DFT results

ZnGeAs2 [R3m] by SevenNet-l3i5 (machine-learned potential) → energy relative to the I-42d structure 49.03 meV/atom